HSE predicts that Ge3SnSe2Te2 (P4mm) (-1.6% uniaxial strain along [110]) has a lattice constant a of 4.142 Å, a lattice constant c of 12.05 Å, a density of 6.022 g/cm³, a mean distance to the nearest neighbour of 2.707 Å, a shortest distance from Sn to its first shell of neighbours of 2.918 Å and a longest distance from Sn to its first shell of neighbours of 3.147 Å.
rVV10 gives Sb2Se2Te (R-3m) (+1% uniaxial strain along [11-20]) (remark: doubtful: the gap is so narrow that the bands may be crossed or inverted) a calculated band gap of 0.12 eV.